DFT results

When AuAlSe<sub>2</sub>O<sub>8</sub> (space group C2/m) is calculated with r2SCAN (remark: without LO-TO splitting), the highest Γ-point phonon frequency is 963 cm⁻¹.
When CuAgB2S4 (space group I-4) is calculated with LDA, the hole conductivity effective mass (directional harmonic mean) is 0.763 m₀.
When Sc<sub>2</sub>MoSi<sub>5</sub> (space group I4mm) is calculated with PBEsol, the average volume per atom is 14.9 Å³/atom.
We ran PBEsol on Cu3PS4 (space group Pmn21) (-0.5% biaxial strain in the (010) plane) and found that its theoretical electronic band gap is 1.06 eV.
When Ca4S3Se (space group P4/mmm) (at 1.5 GPa) is calculated with r2SCAN, the average volume per atom is 23.3 Å³/atom.
We ran SCAN on MgScCuZn (space group F-43m) (remark: doubtful: it includes the strain energy of another functional's geometry) and found that its ΔH<sub>f</sub> is -0.34 eV atom⁻¹.
When LuCo2B2 (space group Fddd) is calculated with HSE06 (remark: doubtful: it includes the strain energy of another functional's geometry), the ΔH<sub>f</sub> is -0.30 eV atom⁻¹.
We ran r2SCAN on Mg<sub>4</sub>SSe<sub>3</sub> (space group Pm-3m) ([110] axis strained by +1.6%, remaining dimensions unchanged) and found that its ⟨d<sub>NN</sub>⟩ is 2.700 Å, its shortest Mg–neighbor distance in the first coordination shell is 2.700 Å and its maximum distance from Mg to its first-shell neighbors is 2.722 Å.